DFT results

MACE-MPA-0 (machine-learned potential) run on Rb2NaMgF6 (space group I4/mmm), Ba substituting for Rb, 1 in 6 finished: energy of substitution = -6.68 eV
PBEsol run on monoclinic CaV2O5 (space group #11), point defect Pb(V), 1-in-8 replacement (remark: doubtful: the cell isn't fully relaxed) finished: energy of substitution = 3.70 eV